Compound; Space group; System; Theory; Isotropic ¹³C hyperfine coupling a [MHz]; Axial ¹³C hyperfine coupling b (A∥ = a + 2b) [MHz]; Net spin on the atom (in its Voronoi cell) [electrons]; Net s spin on the atom (in its PAW sphere) [electrons]; Net p spin on the atom (in its PAW sphere) [electrons]
4H-SiC; No. 186; Mg_Si-P_C complex, 4H polytype, charge +1, spin 1, on the quasi-cubic site of C and the quasi-cubic site of Si, about Cs symmetry, nucleus: C with 4 Si at 1.87 to 1.90 Å, 2.84 Å from the atom with the most spin, mean of 2 alike; HSE06 hybrid DFT; 6.99; 4.21; 0.073; 0.003; 0.045